First-principles data

formula, system, theory, total mass-weighted distortion ΔQ (0/-1) [amu^½ Å], maximum displacement of any atom between the q = 0 and q = -1 geometries [Å]
4H-SiC, "carbon-magnesium pair (C_i–Mg_Si), on the quasi-cubic site of Si, net spin 0 μB at charge 0 and 1 μB at charge -1", DD-r2SCAN, 2.44, 0.51